According to DFT (PBEsol), AgHf(001) (#129) (t_film = 19.6 Å) has a surface energy of 2.9 J m-2. According to BEEF-vdW, Cu2LiP2Y(10-10) (#164) (t_film = 3.4 Å) (remark: doubtful: it includes the strain energy of another functional's geometry) has a surface energy of 1.4 J m-2. According to DFT-LDA, a film, in (010) orientation, of Pb3Se5Sn2 (approx. thickness: 9 Å, orientation: {100} (parent cubic basis)) has an ionization potential of 4.4 eV. At the DD-r²SCANH level, P on the N site (P_N) (site 6 of 8) in Al3GaN8Sc4 (#8) (site fraction 1/24) shows a calculated maximum gap around the Fermi energy of 4.265 eV and a calculated HOMO-LUMO gap of 4.265 eV.